Computed values

r2SCAN+rVV10 run on Nb2WS6 (space group C2/m) finished: tungsten 5d occupation number per atom = 4.9, DOS-weighted average of E − EF over occupied W 5d states = -3.37 eV, niobium 4d occupation number per atom = 3.9, sulfur 3p occupation number per atom = 4.4, DOS-weighted average of E − EF over occupied S 3p states = -3.49 eV
DFT (r2SCAN) run on ZnPt₃Mn₂ (space group P4/mmm) finished: dNN(Pt–Zn) = 2.66 Å, dNN(Mn–Pt) = 2.70 Å
r2SCAN+rVV10 run on Cs₂Te₃ (space group Cmc2₁) finished: average volume per atom = 44.6 A^3/atom
r2SCAN+rVV10 run on C₁₂H₁₃ClN₂O (space group Pmn2₁) finished: EFG tensor eigenvalue Vzz for O = -13.8 ×10²¹ V/m², EFG asymmetry parameter η at the O site = 0.42, O NQCC (absolute value) = 8.57 MHz, highest pure quadrupole resonance frequency of oxygen = 2.49 MHz, EFG tensor eigenvalue Vzz for Cl = 3.38 ×10²¹ V/m², EFG asymmetry parameter η at the Cl site = 0.14